Computed values

ZrO2 in space group Pca2₁ (No. 29), coherent (nucleation-free) switching through Pbcm, oxygen shifting across the cation planes, (011) film, -2% biaxial strain by GGA-PBEsol (remark: not checked against measurements) → polarisation switching barrier 129.8 meV per formula unit, spontaneous polarisation along c, taken as half the switched charge 64.7 μC/cm2
θ-TaN(0001), with a full layer of NH in the places of the next N, reaction N-H* + Ta(NtBu)(NEtMe)3 → N-Ta(NtBu)(NEtMe)2* + HNEtMe (first ligand exchange), 0.89 nm² simulation cell by rev-vdW-DF2//r2SCAN+rVV10 (remark: r2SCAN+rVV10 missed its lab check on barriers; a higher saddle may lie on the way; crowded by its periodic images; its electronic state is in doubt) → activation energy with respect to the adsorbed reactant 1.31 eV, ETS relative to separated reactants 0.20 eV, activation energy of the reverse reaction starting from the adsorbed products 0.21 eV
shorted KNbO3 FeCAP (P4mm phase, (001) orientation) with SrO-terminated SrMoO3(001) on both sides, 17 cation planes thick, ending in NbO2, cubic perovskite SrMoO3 strained to fit the film, started as one domain, polarity named as it started by RPBE on r2SCAN+rVV10 geometries (remark: the same calculation in HSE06 missed its lab check; the film split into two opposed domains, so its polarization and field are only means; sensitive to the k-mesh; carriers spilled into the film in r2SCAN+rVV10, so barriers and fields reflect a pinned band edge, not the interface; rough, as the potential in the film isn't linear) → electron barrier Φe at the interface with negative bound polarization charge -0.39 eV, conduction-band offset from the electrode Fermi level (P toward the interface) -0.40 eV, hole Schottky barrier height with polarization pointing away from the interface 2.01 eV, hole injection barrier at the electrode to which the polarization points 2.02 eV
amorphous LaAlO3, one Kr atom, at one cell's bottleneck, in a ring of 2 Al, 2 La and 4 O atoms, centred 2.11 Å from the nearest atom of the undisturbed glass, closest contact Kr to O 2.54 Å by r2SCAN+rVV10 (remark: not checked against measurements; a learned potential made the glass; bonds of the glass change; a lower path may be missing) → permeation energy barrier ΔE_perm (top of the easiest pathway through the glass, with the free gas as zero) 4.57 eV, zero-point energy correction to the permeation barrier 0.03 eV
interstitial O near the interface of amorphous HfO2 on amorphous InGaZn4O7, 0.1 Å into the amorphous InGaZn4O7 from interface 2, bonded to 2 O at charge +2, bonded to 1 Ga + 1 Hf + 1 Zn at charge -2 by HSE (remark: one site in one model) → net spin magnetic moment in charge state 0 0.00 μB, shortest interatomic distance from the O atom to a bonded neighbor, O, charge state 0 1.451 Å, IAO atomic charge of O for the defect in charge state 0 -0.56 e
hexagonal GeO2, Pd interstitial by r2SCAN with HSE06 band edges (remark: a lower state may be missing; an unsure finite-size correction; such peaks were too low in GaN) → free-to-bound emission peak (radiative electron capture, initial q = +2) 2.20 eV
low-cristobalite SiO2(101) carrying 4.9 single silanol (≡Si–OH) sites per nm², etch step (*O)SiF3 + HCl(g) + NH3(g) → *OH + NH3(g) + SiClF3(g) (HCl breaking the last Si-O back bond, with NH3 as the proton's relay; once the site has reacted with 2 HF), lateral cell size: 1.63 nm² by r2SCAN+rVV10 (remark: this method missed its lab check on barriers; a higher saddle may lie on the way; the saddle covers only a later part of the step; the saddle covers only part of the step) → activation energy Ea of the reverse reaction from an intermediate 0.50 eV
product complex of the gas-phase reaction HfCp2Cl2 + Si(OSiH3)3 → HfCp2Cl + SiCl(OSiH3)3, doublet; second reactant: a molecular model of an E′ centre, which is a threefold Si with an unpaired electron; surface modeled: silica by ωB97X-D3(BJ) → r_Hf–Cl (bond cleaved in the reaction) 2.72 Å, Mayer bond index of the Hf-Cl bond that the reaction cleaves 0.31, Si–Cl separation for the bond created by the reaction 2.10 Å, Si-Cl Mayer bond order (bond formed by the reaction) 0.97
Mo in Im-3m, foreign Sb atom on the (110) crystal face, Sb embedded in the topmost layer at the base of the step, replacing one Mo, Sb–Sb spacing 8.1 Å along the step, steps running along [1-11] between 11.5 Å terraces on non-reconstructed vicinal (5 4 -1) by GGA-PBEsol (remark: the guest largely left this site as it relaxed; converged only to about 0.04 eV) → work-function shift Δφ with respect to the clean surface 0.05 eV
wurtzite BeO in P63mc, La on Be's site, charge +1, no free-carrier scattering, 1e20 defects/cm³, averaged over directions by HSE06 (partly with r2SCAN force constants) + T-matrix and Boltzmann transport (remark: the same calculation in r2SCAN missed its lab check on dopants that give free carriers; the defect's scattering is probably a little low) → lattice thermal conductivity κL at room temperature including only the force-constant perturbation of the defect 139 W/m-K
hydroxylated α-Al2O3(1-102) with terminal and bridging OH densities of 4.1 and 4.1 nm⁻², band of the bend of OH bonded to Al (4 modes per cell) at the reacting site before the step O-H* + HfCl4 → O-HfCl3* + HCl, slab model with a cell area of 1.2 nm² by r2SCAN+rVV10 (remark: such values missed their lab check in r2SCAN+rVV10) → harmonic vibrational frequency of the band's lowest mode 755 1/cm, ν̃_harm of the band's highest-wavenumber component 768 1/cm
bixbyite In2O3, O-O pair (O_i–O_i), charge -2, C1 symmetry, local vibrational mode: the 3rd highest of 5 by r²SCAN → E_kin(atom)/E_kin(mode) for O at 2.55 Å from the defect O (larger ratio of 2 such atoms) 0.32, fraction of the mode's kinetic energy on an O atom 2.55 Å from the defect O (smaller fraction of 2 such atoms) 0.16, kinetic energy distribution (KED) fraction of the mode for the defect O nearest In 0.16, squared amplitude of the normalized mass-weighted eigenvector on one O atom at a distance of 2.54 Å from the defect O 0.09, fractional contribution to the mode kinetic energy from an O atom in the neighbourhood of the defect 0.06, squared amplitude of the normalized mass-weighted eigenvector on one O atom at a distance of 2.63 Å from the defect O 0.04
initially bare TiN(100), after adsorbing 1.4 I per nm², 0.71 nm² cell by r2SCAN+rVV10 → back bonds broken per computational cell 0
OsAl in Pm-3m, free-standing 1.05 nm thick (100) film, 7 atomic layers, both faces Al-terminated, 300 K, current along [011] by RPBE on rescaled r2SCAN geometries (remark: not checked against measurements) → width-normalised Sharvin conductance GSh/W 12.0 G₀/nm, G_ballistic/A 0.876 ×10¹⁵ S/m², Sharvin conductance per unit area relative to the bulk value 0.657, σ/σ_bulk (same constant τ) 0.537
F1 Li1 in Fm-3m, under (111)[11-2] shear, all other stress components relaxed by r²SCAN → strain perpendicular to the slip plane at a shear strain of 1.4% 0.0 %, strain perpendicular to the slip plane at a shear strain of 3.5% 0.1 %, strain perpendicular to the slip plane at a shear strain of 7% 0.4 %, strain perpendicular to the slip plane at a shear strain of 10.5% 1.0 %, strain perpendicular to the slip plane at a shear strain of 14% 1.7 %, strain perpendicular to the slip plane at a shear strain of 17.5% 2.5 %
aqueous conversion of [Ni(NH3)3(OH)(H2O)2]⁺ (octahedral, triplet) to [Ni(NH3)3(OH)]⁺ (square planar, singlet), mass-balanced with liquid-phase water by ωB97M-V/SMD//B3LYP-D4 with 12 explicit outer waters and a learned potential's vibrations (remark: not checked against measurements; unsure by about 10 kJ/mol) → standard Gibbs free energy change at 25 °C 56.0 kJ mol⁻¹